Simulation summary

CGe7Si5Sn3 in Cm, neutral Ge vacancy (site 1 of 7), 48-atom simulation cell by LDA -> near-Fermi-level density of states (DOS, window half-width ≈ 0.4 eV) 0.159 states/eV per atom